Q: What does transition-state theory on RPBE with r2SCAN+rVV10's prefactor give for a single rhodium adatom at the B-type step edge, with its triangular microfacet, on copper (111) (remark: the same calculation in r2SCAN+rVV10 missed its lab check on barriers; the adatom is metastable, as it's lower once it enters or rearranges the surface; only a scale, as the barrier is under 3 kT)?
A: The terrace hopping rate per path at 25 °C is 1.9e+11 s⁻¹, the terrace hopping rate per path at 100 °C is 3.1e+11 s⁻¹, the terrace hopping rate per path at 250 °C is 5.4e+11 s⁻¹ and the terrace hopping rate per path at 400 °C is 7.3e+11 s⁻¹.

Q: What does DD-PBE0 give for interstitial hydrogen in amorphous indium zinc oxide (In:Zn = 2:1) (168-atom sample no. 1, Fermi level at the conduction band minimum, against ½H2) (remark: a learned potential made the glass; the activation energy is too high, to judge by measurements)?
A: The formation plus migration energy for long-range diffusion, from the lowest-energy site, charge state +1 is 0.15 eV.

Q: What does r2SCAN-D4/SMD//B3LYP-D4 give for HF-mediated Si–O bond cleavage of Si(OH)2F-OH in water (3 further explicit waters, etchant at 1 mol/L, associative path) (remark: this method missed its lab check)?
A: The Gibbs energy of activation at 25 °C taken as the largest increase from the reactants or any preceding minimum is 32.2 kJ/mol and the log10 of the per-bond transition state theory rate in s⁻¹ at 25 °C in 1 M etchant is 7.2.

Q: What does ωB97X-D3(BJ) give for gaseous Ni(CO)2(NMe3) (name: dicarbonyl(trimethylamine)nickel)?
A: The E_ZPE is 3.792 eV.